Computed values

When Mg2ZnO3 in Imm2 is calculated with r²SCAN, the computed least direct gap is 2.96 eV.
We ran r2SCAN+rVV10 on the (001) surface of W7Se10S12 in P1 and found that its surface energy is 0.1 J/m².
We ran r2SCAN+rVV10 on Hf3P2S3 in C2/m and found that its density is 7.19 g/cm³, its energy above competing phases is 189 meV/atom, its cohesive energy is 5.95 eV/atom and its states at Fermi level is 0.28 per eV per atom.
In experiments on BeO (P63mc), the density is 3.01 g/cm³ (theoretical density) and the cohesive energy is 1183.1 kJ/mol (298 K, enthalpy of atomisation at 298.15 K). When wurtzite BeO in P63mc is calculated with r2SCAN+rVV10, the density is 3.04 g/cm³, the energy above competing phases is -2988 meV/atom and the cohesive energy is 6.39 eV/atom.
We ran r²SCAN on VAsO5 (110) in P1, #1 and found that its surface energy is 0.3 J/m².
We ran HSE06 on TlMg2OsO6 in P-1, #2 and found that its largest atomic moment is 1.43 μB, its magnetisation is 0.00 T and its lead of parallel spins over the best other order is -49.3 meV per magnetic atom.
We ran r²SCAN on CuHfO3 in P-1 and found that its formation energy is -2.5 eV per atom.
We ran r²SCAN on LaAg5In2 in R-3m and found that its volume is 21 Å³ per atom.